Simulation summary

Ti2N2Se [P-3m1] by MACE-MPA-0 (machine-learned potential) => elastic constant C44 60.81 GPa, Poisson's ratio (Voigt–Reuss–Hill average) 0.338, polycrystalline longitudinal elastic wave velocity v_l 6.255 km s⁻¹, polycrystalline transverse sound velocity 3.094 km s⁻¹, Debye temperature derived from elastic moduli 440.4 K
calcium zirconium nitride CaZrN2 [R-3m] by SevenNet-0 (machine-learned potential) (remark: without LO-TO splitting) => maximum zone-center phonon frequency (no LO-TO splitting) 565 cm-1
Sc2Ir3Sn2 [R3m] by PBEsol => density of states within about 0.2 eV of the Fermi energy 0.383 states/eV per atom
hafnium aluminum sulfide HfAlS2 [R-3m] by MS1 => V/N 20.5 Å3/atom
intermetallic Mn3Co [P63/mmc] by r2SCAN => E_form 0.39 eV per atom
platinum indium germanide Pt5InGe [P4/mmm], -1.5% biaxial strain in the (001) plane by r²SCAN-L => density of states within about 0.2 eV of the Fermi energy 0.402 states/eV per atom
intermetallic LaFe2Ga [P63/mmc], spins alternating (11-20) planes by HSE06 => density of states within about 0.4 eV of the Fermi energy 0.460 states/eV per atom, largest atomic spin magnetic moment 2.592 μ_B
Cu2SiP2 [I-42d] by r2SCAN => reflectance at 589 nm 44.10 %, refractive index at 589 nm 4.864, extinction coefficient κ (λ = 589 nm) 0.646, refractive index at 193 nm 1.942, extinction coefficient κ (λ = 193 nm) 2.446
Cr4Mo3 [C2/m], +0.75% biaxial strain in the (001) plane by r2SCAN => density of states within about 0.2 eV of the Fermi energy 0.683 states/eV per atom, strain energy per atom 2.166 meV atom⁻¹, average in-plane stress (tensile positive) 3.520 GPa
Ti3Co3GeSi2 [P-6] by LDA (remark: doubtful: it includes the strain energy of another functional's geometry) => E_form -0.83 eV per atom
intermetallic SrMnGa3 [Pm-3m] by SevenNet-l3i5 (machine-learned potential) => compression modulus 68 GPa
vanadium nickel germanide VNiGe [P-6m2], +4.5% shear strain between [0001] and [1-100] by r2SCAN => average nearest-neighbor distance 2.420 angstrom, minimum distance from V to its nearest neighbors 2.633 angstrom, d_max from V to its first coordination shell 2.741 angstrom
intermetallic FeCoIn [I4mm] by PBEsol => E_form 0.12 eV per atom
CrS2 [Fd-3m] by HSE06 => calculated bandgap energy 0.00 eV
ordered Si0.5Ge0.5 [P4322] by PET-OMat-S (machine-learned potential) => E_form 0.02 eV per atom
gold tin antimonide AuSnSb [P213], +3% biaxial strain in the (001) plane by revTPSS => density of states within about 0.4 eV of the Fermi energy 0.452 states/eV per atom
Rn [Im-3m] by B1WC => calculated bandgap energy 6.21 eV
intermetallic RbK2Cu3Bi2 [R-3m] by PBEsol (remark: without LO-TO splitting) => maximum zone-center phonon frequency (no LO-TO splitting) 222 cm-1
In2CN2O2 [P63/mmc] by MACE-MPA-0 (machine-learned potential) => lowest optical-branch frequency at the BZ center (negative for an imaginary mode) 23.69 cm-1
Pb4Zn2S3Te3 [P3m1], at 3 GPa by PBEsol (remark: doubtful) => hole effective mass m_h* harmonically averaged over directions 0.328 m0
intermetallic MgNi2Ga [Fm-3m], on the lattice of MgPd2Ga by HSE06 => density of states within about 0.2 eV of the Fermi energy 0.199 states/eV per atom, spin polarization ratio near the Fermi energy 24.38 %, largest atomic spin magnetic moment 0.714 μ_B
SrCu3Ge4O12 [Im-3] by MGGAC => largest atomic spin magnetic moment 0.711 μ_B
C4H9PO4Se [Pc], at 4 GPa by evGW@r²SCAN => calculated bandgap energy 7.37 eV
Ga3Al5PAs7 [Pm], -1.6% uniaxial strain along [001] by PBEsol => CBM effective mass 0.13 m0
magnesium hexafluorostannate [P312] by PBEsol (remark: without LO-TO splitting) => maximum zone-center phonon frequency (no LO-TO splitting) 585 cm-1
ZrRuMnAl [F-43m], +1.6% uniaxial strain along [001], other dimensions held by r2SCAN => magnetic moment 0.90 μB per atom
Pb4H8N2S2 [C2/c] by HSE06 (remark: doubtful) => CBM effective mass 0.54 m0
RbKMnF6 [F-43m], spins tetrahedral by Hartree-Fock (remark: doubtful: the k-mesh, or the interpolation on it, may be too coarse) => E − E(FM start) -0.259 meV per Mn atom
intermetallic LuPt5 [P6/mmm] by vdW-DF-cx => density of states within about 0.2 eV of the Fermi energy 0.745 states/eV per atom
iron nickel silicide Fe3NiSi4 [R3], at 7.5 GPa by PBEsol => V/N 10.5 Å3/atom
intermetallic Fe3PtNi2 [Pmma] by HSE06 => density of states within about 0.4 eV of the Fermi energy 0.436 states/eV per atom, spin polarization ratio near the Fermi energy -48.10 %, largest atomic spin magnetic moment 3.379 μ_B
chromium titanium hafnium nitride CrTi2HfN4 [R3m] by PBEsol => magnetic moment 0.26 μB per atom